With r²SCAN with HSE06 band edges, we obtain for Ni3Si on GaN(000-1) (remark: this method failed its lab check) an E_c − E_F at the interface of 0.33 eV and an E_F − E_v at the interface of 2.83 eV. In the lab, the interface of GaAs with Ga0.5Al0.5As shows a valence band offset of 210 meV, or 0.21 eV (GaAs's edge is the higher, deduced from modulation-doped p-channel heterojunction). With r²SCAN+rVV10, we obtain for the cubic GaAs(100)/tetragonal AlGaAs₂(001) [zincblende (100)] interface, fit 4 (remark: not checked against measurements) a valence band offset ΔE_v (positive if lower in AlGaAs₂) of 0.25 eV and a conduction band offset ΔE_c (positive if lower in AlGaAs₂) of -0.20 eV. Calculations on tetragonal PtS(110) grown on cubic ZnFe₂O₄(111) with r²SCAN+rVV10 yield a separation work of 1.23 J m-2, a minimum interfacial distance of 2.06 angstrom and an interfacial dipole of 0.33 eV. With r2SCAN, we obtain for an interfacial Be_Ge or Be_Si defect in the Ge/Si(110) heterostructure (impurity sheet density 1.59×10¹⁴ cm⁻²) a ΔE vs. main interface site (Ge site, Ge interior) of -0.17 eV.